Computed values

## SrGeTeO₆(112̄2) [P312]/BaF₂(111) [Fm3̄m]
r2SCAN+rVV10 with HSE06 band edges results
valence-band edge of SrGeTeO₆ above that of BaF₂: 1.64 eV
conduction-band edge of SrGeTeO₆ above that of BaF₂: -1.95 eV

## single-layer ZrSe₂ supported on Rh(110)
r2SCAN+rVV10 with HSE06 band edges results
remark: the sheet didn't stay whole; this method failed a lab check: a barrier's change between two contacts, against spectra
Schottky barrier Φ_n: 0.481 eV
Schottky barrier Φ_p: 0.561 eV

## LiF(100) [Fm3̄m]/IrF₃(101̄4) [R3̄c]
r2SCAN+rVV10 with HSE06 band edges results
valence-band edge of LiF above that of IrF₃: -3.81 eV
conduction-band edge of LiF above that of IrF₃: 4.81 eV

## Pt(111) [Fm3̄m]/LaSeF(0001) [P6₃/mmc] interface
r2SCAN+rVV10 results
remark: this method failed a lab check: work of separation
separation work: 1.76 J/m²

## MoSSe/GeH van der Waals heterostructure
r2SCAN+rVV10 results
interfacial binding energy (E_b): 10.0 meV/Å^2
interlayer separation: 2.74 Å
dipole-induced potential step at the interface: 0.00192 eV

## WN(101̄2) [P6̄m2]/Ge(100) [Fd3̄m] interface
r2SCAN+rVV10 results
shortest nearest-neighbour distance across the interface: 2.47 Å
interfacial dipole shift: -0.00177 eV

## La₂O₃(0001) [P3̄m1]/ZnS(111)A [F4̄3m] interface
r2SCAN+rVV10 results
separation work: 0.945 J/m²
shortest nearest-neighbour distance across the interface: 1.99 Å
interfacial dipole shift: -1.51 eV

## Ru(0001)/In₂O₃(112̄0) (corundum structure) interface
r2SCAN+rVV10 results
remark: this method failed a lab check: a work of adhesion's change between two substrates
ideal work of separation (W_sep): 2.09 J/m²
work of adhesion W_ad (at most 2γ_metal): 2.09 J/m²
θ_c: 111 degrees

## Sr₂In₂O₅(100) [Ima2]/MgO(100) [Fm3̄m]
r2SCAN+rVV10 with HSE06 band edges results
valence-band edge of Sr₂In₂O₅ above that of MgO: 2.51 eV
conduction-band edge of Sr₂In₂O₅ above that of MgO: -1.88 eV

## SrGa₄O₇(100) [C2/c]/Te(101̄0) [P3₁21] interface
r2SCAN+rVV10 results
separation work: 0.611 J/m²
shortest nearest-neighbour distance across the interface: 2.64 Å
interfacial dipole shift: 0.722 eV

## Fm-3m ScB12(110) on I41/amd Sn(101)
r2SCAN+rVV10 results
separation work: 1.85 J/m²
shortest nearest-neighbour distance across the interface: 2.35 Å
contact potential across the interface: 0.000606 eV

## AlOCl/MoS₂ van der Waals heterostructure
r2SCAN+rVV10 with HSE06 band edges results
conduction-band edge of AlOCl above that of MoS₂: 2.81 eV